First-principles data

| Compound | Symmetry | Case | Theory | Remark | Result |
|---|---|---|---|---|---|
| amorphous InZnO_x (In/Zn = 1/1) | - | O atom (of a hydroxyl; neighbours Zn at 2.08 Å (which has 4 O), Zn at 2.08 Å (4 O), Zn at 2.23 Å (4 O); H at 0.971 Å; 0.97 Å from the defect) at interstitial H (charge +1; as a hydroxyl; nearest metals Zn at 2.5 Å, Zn at 2.6 Å, Zn at 2.6 Å, Zn at 2.7 Å and Zn at 2.7 Å) | r2SCAN | such values missed their lab check; a learned potential made the glass; the structure isn't a minimum in HSE06; includes a lasting rearrangement of the glass | NQCC C_Q for ¹⁷O -5.64 MHz; EFG asymmetry parameter η 0.39 |
| first intermediate in the aqueous cleavage of the Ge-O bond of Ge(OH)3-OSiH3 (a cluster model of SiGe's oxide) by acid hydrolysis with H3O⁺ | - | 3 further explicit waters, etchant at 1 mol/L, associative path; at this point: adduct | B3LYP-D4/C-PCM | - | Ge–O(leaving group) distance 1.820 Å |
| Si0.5Ge0.5(100)-(2×1), with one H on each dimer atom, then modified (H replaced by F: 3.3 per nm²) | - | recoil ejection of SiF from the surface, kick along the outward normal to the group SiF as a whole, which has 3 Si-Ge bonds to the surface and whose Si lies 1.52 Å below the highest atom, 1.22 nm² cell at 0 K | r2SCAN | - | mean length of its Si-Ge bonds to the surface (before the kick) 2.41 Å; Si-F bond length within the group (before the kick) 1.62 Å; pre-recoil total Bader charge of the fragment 0.25 e |
| the reaction Ir(EtCp)(chd)* → Ir(chd)* + (EtCp)* on Ir(111) precovered with 1.2 (EtCp) per nm² | - | 1.61 nm² cell, chd: 1,3-cyclohexadiene | rev-vdW-DF2 | this method missed its lab check on clean surfaces' barriers; DFT didn't follow the whole path; the saddle is mainly another motion than the bond's breaking; the clean surface's value is doubtful | change in transition-state energy from the clean surface, with both energies relative to the gas 0.57 eV |
| few-layer WS2 (N = 3) with an AbA-BcB-CaC stacking pattern | - | stacking listed bottom to top, anions in uppercase | optB86b-vdW | not checked against measurements | vertical distance between the adjacent surface atomic planes of layers 1 and 2, counted from the bottom 3.070 Å; vertical distance between the adjacent surface atomic planes of layers 2 and 3, counted from the bottom 3.070 Å |
| interstitial Cl in amorphous In-Ga oxide (In:Ga = 1:2) | - | charge -1, as a chloride ion, with Cl bonded to Ga at 2.33 Å | r2SCAN | a learned potential made the glass | highest harmonic wavenumber of the defect with the host atoms frozen 279 1/cm; Bader charge on that Cl atom -0.68 e |
| monoclinic ZrO2 | P21/c, no. 14 | H in an interstitial position (H_i), charge 0, spin 1/2, about C1 symmetry, nucleus: Zr with 7 O at 2.05 to 2.29 Å, 3.32 Å from the atom with the most spin | PBEsol on HSE06 geometries | this charge is never the stable one | Voronoi spin population of the atom 0.058 electrons |
| Ru(CH3C(O)CHC(CH2)O)(acac)(CO)2 adsorbed on Ru(0001) | - | acac: acetylacetonate | rev-vdW-DF2 | - | longest intra-adsorbate C-O bond length 1.34 Å; intra-adsorbate C–H bond length 1.14 Å; longest intra-adsorbate Ru-C bond length 2.06 Å |
| silicon–hydrogen bond hydrolysis in SiH2F-H by liquid water | - | neat H₂O, associative path, 3 added explicit H₂O | LC-ωPBE-D3(BJ)/SMD//B3LYP-D4 | this method missed its lab check; the change with temperature is unreliable | decadic logarithm of the Eyring–Polanyi rate per bond in s⁻¹ at 80 °C in neat water 1.3; decadic logarithm of the Eyring–Polanyi rate per bond in s⁻¹ at 160 °C in neat water 2.3 |
| SiCl4 adsorbed on the Pt(111)(2×2)-O surface with O in fcc hollows at 1/4 ML | - | non-dissociative adsorption, θ = 0.94 nm⁻² | r2SCAN+rVV10 | not checked against measurements; partly dissociated, with a bond stretched by over 18%; at best metastable, as a reacted form is lower in r2SCAN+rVV10; a bond of the surface opens | E_ad (negative values indicate attraction to the surface) -0.70 eV |
| an isolated pair of neutral As and Re atoms | - | lowest electronic state found, relative to the separate atoms | scalar-relativistic Hartree-Fock | not checked against measurements | interaction potential at an internuclear distance of 0.8 Å 500.2 eV; interaction potential at an internuclear distance of 0.9 Å 308.6 eV |
| bare Mo(110) surface | - | reaction Mo(PhEt)2 → C16H19Mo* + H* (by C-H scission; Mo(PhEt)2 = bis(ethylbenzene)molybdenum) at a full inhibitor layer of (dimethylamino)trimethylsilane (bound by SiMe3(NMe2) → SiC5H14N* + ½ H2; 2.0 per nm²), less one molecule per cell,, supercell area of 1.54 nm² | optB88-vdW//r2SCAN+rVV10 | not checked against measurements | activation energy from the adsorbed state 0.17 eV |
| HCO* → CH* + O* on Si-precovered Co/Si-terminated CoSi(100) (13.7 Si/nm²) | - | A = 1.17 nm² | r2SCAN+rVV10//rev-vdW-DF2 | the same calculation in rev-vdW-DF2 missed its lab check on clean surfaces' barriers; the barrier may be far too high, as the path may not begin at the reactant's lowest pose; the slab's lower magnetic state isn't used | transition-state energy relative to the separately adsorbed products 2.74 eV |
| gaseous IrMe(CO)3 | - | name: tricarbonyl(methyl)iridium | ωB97X-D3(BJ) | - | minimum center–ligand bond length r(Ir–C) 1.911 Å; longest Ir–C distance from the central atom to a ligand 2.135 Å; smallest C–Ir–C bond angle 85 °; largest angle subtended at Ir by two C atoms 179 ° |
| substitutional fluorine impurity (F_O) in low-density (4.75 g cm⁻³) amorphous InGaZnO4 | - | O site originally coordinated by Ga (1.82 Å) and two In (2.15, 2.16 Å), E_F at the CBM, referenced to ½F2 and ½O2 | DD-PBE0 | a learned potential made the glass; not checked against measurements; one site in one model | E^f (q = +1) 0.09 eV |
| the gas-phase reaction Ir(MeCp)(cod) → IrH(cod) + cyclo[C(CH2)CHCHCHCH] | - | cod: 1,5-cyclooctadiene | transition-state theory on r2SCAN-D4//PBE0-D3(BJ) with Lindemann falloff | the same calculation in ωB97M-V missed its lab check on main-group rates; the saddle lies below the separated products | log10(k/s⁻¹) at 300 °C and 100 Pa N2 -14.2 |
| amorphous Si3N4 film surface with NH2 and NH site densities of 4.3 and 4.3 nm⁻², respectively | - | reaction N-H* + Si(nPr)Cl3 → N-Si(nPr)Cl2* + HCl (Si(nPr)Cl3 = trichloro(propyl)silane), supercell area 1.16 nm², p_gas = 10 Pa | transition-state theory on ωB97M-V//r2SCAN+rVV10 | r2SCAN+rVV10 missed its lab check on sticking probabilities; its edge-sharing tetrahedra may be unusually reactive; one patch of a glass that a learned potential made; the slab has a lower form | log10 of the site-normalised net rate (s⁻¹) at 150 °C, parallel reactions not considered -1.2; log10 of the site-normalised net rate (s⁻¹) at 250 °C, parallel reactions not considered -1.6; log10 of the site-normalised net rate (s⁻¹) at 350 °C, parallel reactions not considered -1.8; log10 of the site-normalised net rate (s⁻¹) at 450 °C, parallel reactions not considered -1.9 |
| OH on the fully Si–CH3 terminated Si(111) surface | - | non-dissociative adsorption, θ = 0.87 nm⁻² | RPBE-D3//r2SCAN+rVV10 | not checked against measurements; a bond of the surface opens | E_ad (negative values indicate attraction to the surface) -1.19 eV |
| Ge(100)-(2×1), with one H on each dimer atom | - | etch step (*Ge)2(*GeH)GeF + HCl(g) → (*Ge)2GeClF + *GeH2 (HCl breaking the Ge-Ge dimer bond), 1.28 nm² cell | r2SCAN+rVV10 | - | product Ge-Cl bond length (new bond) 2.17 Å; product Ge-H bond length (new bond) 1.53 Å |
| second intermediate in the cleavage of the Ti–O bond of the TiO2 cluster model Ti(OH)3-OTi(OH)3 by HF2⁻ in aqueous solution | - | 3 further explicit waters, etchant at 1 mol/L, a path on which the metal first binds the new group; at this point: with the bond whole and a new group other than water on the metal | ωB97M-V/SMD//B3LYP-D4 | - | Ti-O Wiberg bond order (bond to the leaving group) 0.64; intrinsic atomic orbital partial charge on the central titanium atom 1.44 e; IAO atomic charge on the departing O atom -0.79 e |
| the gas-phase oxidative addition CuCl + SiH2Cl2 → CuH(SiHCl2)Cl | - | - | ωB97M-V//ωB97X-D3(BJ) | this method missed its lab check on activation energies; part of the path wasn't followed, so the barrier may be higher | transition-state enthalpy at 298 K (relative to the separated reactants, triplet path) 266.5 kJ/mol |
| Ta | Im-3m, no. 229 | H in an interstitial position (H_i), ground-state configuration, H adjacent to 4 Ta | r2SCAN | - | lowest of the three local vibrational mode energies of H (host atoms fixed) 132 meV; H LVM energy (middle of 3 modes, fixed host) 176 meV; highest of the three localised-mode energies of hydrogen (frozen host) 176 meV |
| aqueous half-reaction [Ce(C2H5NO2)(OH)(H2O)5]³⁺ + H2O + e⁻ ⇌ [Ce(C2H4NO2)(H2O)7]²⁺ | - | ligand, in any protonation state: glycinate | r2SCAN-D4/SMD//B3LYP-D4 with 12 explicit outer waters | the method's mean absolute error on like measurements is 0.30 V; Ce's f orbital was held fixed, which can move it by several kJ/mol | E⁰ vs. standard hydrogen electrode 0.79 V |
| gaseous CaMe2 | - | name: dimethylcalcium | ωB97X-D3(BJ) | - | Hirshfeld charge of the calcium atom 0.89 e; Hirshfeld partial charge on each Me ligand -0.45 e |